gas-phase dissociative ionization e⁻ + AlMe3(NHMe2) → AlMe2(NHMe2)⁺ + CH3 + 2 e⁻
functional: r²SCAN-D4//ωB97X-D3(BJ)
remark: not checked against measurements
0 K thermochemical threshold energy: 8.20 eV

gas-phase dissociative electron attachment e⁻ + W(vinyl)F5 → WF5 + C2H3⁻
functional: B2GP-PLYP-D3(BJ)//ωB97X-D3(BJ)
remark: not checked against measurements
0 K thermochemical threshold energy: 1.90 eV

the gas-phase ion-pair formation e⁻ + AlMe(hfac) → AlMe⁺ + hfac⁻ + e⁻, hfac: hexafluoroacetylacetonato
functional: ωB97M-V//ωB97X-D3(BJ)
remark: not checked against measurements
0 K thermochemical threshold energy: 8.95 eV

gas-phase ion-pair formation e⁻ + Se(NHMe)2 → Se(NHMe)⁻ + NHMe⁺ (rearranged) + e⁻
functional: ωB97M-V//ωB97X-D3(BJ)
remark: not checked against measurements
0 K thermochemical threshold energy: 6.69 eV

gas-phase dissociative electron attachment e⁻ + CF3CF2CHF2 → n-C3F7 + H⁻, parent molecule: 1,1,1,2,2,3,3-heptafluoropropane
functional: ωB97M-V//ωB97X-D3(BJ)
remark: not checked against measurements
0 K thermochemical threshold energy: 3.57 eV

gas-phase electron-impact dissociative ionization e + SbOBr → SbO⁺ + Br + 2e
functional: B2GP-PLYP-D3(BJ)//ωB97X-D3(BJ)
remark: not checked against measurements
0 K thermochemical threshold energy: 10.80 eV

the gas-phase dissociative electron attachment e⁻ + SiH2ClI → SiHClI⁻ + H
functional: ωB97M-V//ωB97X-D3(BJ)
remark: not checked against measurements
0 K thermochemical threshold energy: 1.12 eV

the gas-phase dissociative ionization e⁻ + RhCp(CO)(PH3) → RhCp(CO)⁺ + PH3 + 2 e⁻
functional: ωB97M-V//ωB97X-D3(BJ)
remark: not checked against measurements
0 K thermochemical threshold energy: 8.64 eV